Calculated properties

1. Cu(dmap)2 adsorbed on Al-terminated θ-CuAl2(001) precovered with 2.7 CH3CH(CH2)CH3 per nm², 1.83 nm² cell, dmap: 1-dimethylamino-2-propoxide: optB88-vdW//rev-vdW-DF2 (remark: the same calculation in rev-vdW-DF2 missed its lab check on clean surfaces; the surface itself rearranges; the layer rearranges into a higher form than its reference, and a lower one may exist; the search may have missed a lower arrangement of the layer) energy of adsorption (negative = exothermic) -4.55 eV
2. amorphous In-Zn mixed oxide with a molar In-to-Zn ratio of 1:5, H atom (neighbours Zn at 1.67 Å (which has 3 O), Zn at 1.73 Å (2 O), Zn at 1.93 Å (3 O); nearest O at 2.52 and 2.67 Å) at interstitial H (charge -1; as H on metal; nearest metals Zn at 1.7 Å, Zn at 1.7 Å, Zn at 1.9 Å, Zn at 3.1 Å and Zn at 3.2 Å): HSE06 on r2SCAN geometries (remark: such values missed their lab check, which had only other elements; a learned potential made the glass; usually not the lowest form at this charge) nuclear quadrupole coupling constant C_Q of ²H -0.050 MHz, EFG tensor asymmetry 0.34
3. amorphous In-Ga mixed oxide with a molar In-to-Ga ratio of 2:1, In atom (bonded to 5 O; 3.55 Å from the defect) at an O vacancy holding one H (charge -1; as H on metal; the missing O was bonded to 2 In and 1 Ga; nearest metals Ga at 1.9 Å, In at 2.2 Å, In at 2.3 Å, In at 3.0 Å and In at 3.6 Å): r²SCAN (remark: such values missed their lab check, which had only other elements; a learned potential made the glass; it may ionize in a larger cell; metals trap two of the electrons, and in HSE06 such forms are almost never as stable as charge +1; includes a lasting rearrangement of the glass) C_Q (e²qQ/h) of ¹¹⁵In 248 MHz, EFG tensor asymmetry 0.45
4. Ge(111) with one H on each top Ge atom, etch step I(g) → I (on its neighbour Ge), with the surface's Ge-Ge (the named bond) parted, which frees GeI3 (the first reaction of I• near the Ge-Ge back bond of (*Ge)GeI3), in-plane supercell area: 1.25 nm2: transition-state theory on RPBE//r2SCAN+rVV10 (remark: r2SCAN+rVV10 missed its lab check on barriers; a barrierless path may exist; a lower path may exist; another bond may react more easily; semilocal DFT tends to lower or remove radicals' barriers; without the halogen atom's spin-orbit coupling) lg(r/s⁻¹) per free surface site at 25 °C, starting from the gas at a pressure of 1 Torr -3.6, lg(r/s⁻¹) per free surface site at 250 °C, starting from the gas at a pressure of 1 Torr -0.3, lg(r/s⁻¹) per free surface site at 600 °C, starting from the gas at a pressure of 1 Torr 1.5
5. 2H-MoSe2 (P63/mmc) doped on the Se site to I/(I + Se) = 6.25% (2.0×10²¹ cm⁻³), bulk layered compound, periodic impurities in the neutral charge state, lattice vectors from r2SCAN+rVV10 before doping, SOC off: HSE06 on r2SCAN+rVV10 geometries (remark: not checked against measurements; its carriers are neither clearly free nor bound) separation above the conduction band edge of the valley at 0.25 of the way from K to H, undoped host 0.171 eV, energy of the K valence-band valley below the valence-band maximum in the undoped host 0.274 eV, Δ(E_VBM − E_K) of the valence valley at K on doping -0.019 eV
6. oxidative attack of H2O2 on the Cd–Te bond of the Cd(OH)(H2O)2–TeH cluster model of CdTe in water, stepwise oxidative pathway, 1 M etchant, 3 added explicit waters: ωB97M-V/SMD//B3LYP-D4 (remark: this method missed its lab check; the change with temperature is unreliable; B3LYP-D4 and ωB97M-V disagree, so the saddle may be misplaced; probably too high, as this functional overestimates saddles with a long O-O bond; the metal has fewer neighbors than in many solids, so may react far more easily than its film; the metal may hold too few waters; ωB97M-V's barriers on metals are below measured ones) Gibbs free energy barrier at 80 °C (largest rise from the reactants or any preceding minimum, including off-path minima) 104.9 kJ/mol, log10 of the Eyring rate constant per bond (s⁻¹) at 80 °C and 1 M etchant -2.6
7. Si30C10O55H30 model of organosilicate glass (SiCOH) with a methyl-to-silicon ratio of 1:3, reaction Si-O + H2S → Si-SH + H-O of one molecule with one Si-O bond, local geometry of one site selected for a low transition state: Si–O 1.63 Å, Si–O–Si 126°, 4 O nearest neighbours at the attacked Si, 2 Si at the leaving O: r2SCAN on r2SCAN+rVV10 geometries (remark: barely checked against measurements; the glass is a bond-switching model; probably about 0.2 eV too low, to judge by coupled cluster on molecules) TS energy (relative to the isolated molecule and bare glass) 1.51 eV, Ea (from the molecule's lowest state next to the bond) 1.73 eV
8. amorphous In-Ga-Zn-O (In:Ga:Zn = 1:2:1), Zn atom (bonded to 4 O; 3.77 Å from the defect) at interstitial H (charge -1; as H on metal; nearest metals In at 1.7 Å, Ga at 1.8 Å, Ga at 2.5 Å, Zn at 3.1 Å and Ga at 3.4 Å): LAK on r2SCAN geometries (remark: such values missed their lab check; a learned potential made the glass; usually not the lowest form at this charge; includes a lasting rearrangement of the glass) ⁶⁷Zn quadrupolar coupling constant C_Q 25.7 MHz
9. oxidative attack of H2O2 on the In–P bond of the In(OH)2(H2O)–PH2 cluster model of InP in water, stepwise oxidative pathway, 1 M etchant, 2 added explicit waters: ωB97M-V/SMD//B3LYP-D4 (remark: this method missed its lab check; includes the metal's uptake of water; the metal may hold too few waters) Gibbs energy of the fourth intermediate relative to the separated reactants (with the bond whole and a new group other than water on the metal after the oxidant has split, 25 °C) -313.0 kJ/mol, Gibbs energy at 25 °C of transition state 5 (2 hydrogen transfers) with respect to the infinitely separated reactants -291.4 kJ/mol, Gibbs energy of the fifth intermediate relative to the separated reactants (with the bond whole and a new group other than water on the metal after the oxidant has split, 25 °C) -318.7 kJ/mol, Gibbs energy of the sixth transition state relative to the separated reactants (In-P breaks and H transfer, 25 °C) -278.4 kJ/mol, relative Gibbs energy of the post-reaction complex (25 °C, separated reactants as zero) -424.8 kJ/mol
10. fourth intermediate in the aqueous cleavage of the Si-Si bond of SiF3-SiH2OH (a cluster model of silicon) by HF2⁻, 3 further explicit waters, etchant at 1 mol/L, associative path; at this point: with the bond broken and a new group on the center: ωB97M-V/SMD//B3LYP-D4 IAO partial charge of the central Si 2.01 e, IAO-derived partial atomic charge on the Si being displaced 0.16 e, Wiberg bond index (WBI) for the new Si-O bond 0.40
11. C (space group Fd-3m), Ni on C's site, charge 0, spin 1, about C3v symmetry, nucleus: C with 3 C at 1.49 to 1.52 Å and 1 Ni at 1.76 Å, 1.76 Å from the atom with the most spin, mean of 3 alike: HSE ¹³C isotropic hyperfine parameter a_iso 25.1 MHz, b(¹³C) (where A∥ = a + 2b) 16.9 MHz, Voronoi spin population of the atom 0.268 electrons, site-projected net spin of s character (PAW sphere) 0.012 electrons, integrated p spin density inside the atomic PAW sphere 0.171 electrons
12. amorphous In-Ga-Zn oxide (In:Ga:Zn = 5:1:3), O atom (bonded to 1 In, 1 Ga and 1 Zn at 1.84 to 2.11 Å), defect-free, quenched sample 5: LAK on r2SCAN geometries (remark: such values missed their lab check; a learned potential made the glass) NQCC C_Q for ¹⁷O 5.12 MHz
13. GaSb (gallium antimonide), Au interstitial: r2SCAN+rVV10 (remark: the spin is unsure; a lower state may be missing) N_unpaired (q = +1) 0.0, N_unpaired (q = 0) 1, on-site magnetic moment of Au in the 0 charge state, integrated over the PAW sphere 0.17 μB
14. rutile GeO2, Cr interstitial migration, path: the lowest for long-range travel along one line, charge +3: r²SCAN (remark: a rival form or path lies close; not checked against measurements) ΔVm (> 0 if the migration barrier rises under compression) 0.7 Å3
15. α-cristobalite SiO2(101) surface with 4.9 single silanol groups/nm², reaction O-SiH2I* + OH → O-SiHI* + H2O (hydrogen abstraction by a radical; following O-H* + SiH2I2 → O-SiH2I* + HI; the grafted Si is bonded to one O of the surface), computational cell spanning 1.63 nm^2: RPBE//r2SCAN+rVV10 (remark: not checked against measurements; a lower path may exist; depends by tenths of an eV on whether the radical is hydrogen-bonded; depends on whether the radical takes a hydrogen bond; the saddle may be that of another motion) energy barrier relative to the adsorbed reactants 0.12 eV, ETS relative to the separated reactants -0.08 eV, back-reaction barrier from the surface-bound products 1.62 eV, overall Ea (max. rise from any state to a later state, incl. desorption) 0.22 eV
16. amorphous In-Ga-Zn-O (In:Ga:Zn = 2:1:3), O atom (bonded to 4 In and 1 Zn; to 3 In and 1 Zn without the defect; 3.46 Å from the defect) at an O vacancy holding one H (charge -1; as H on metal; the missing O was bonded to 2 In and 2 Zn; nearest metals In at 1.4 Å, In at 2.3 Å, Zn at 2.4 Å, Zn at 3.1 Å and Zn at 3.1 Å): r²SCAN (remark: such values missed their lab check; a learned potential made the glass; it may ionize in a larger cell; metals trap two of the electrons, and in HSE06 such forms are almost never as stable as charge +1) NQCC C_Q for ¹⁷O 2.10 MHz, EFG tensor asymmetry 0.56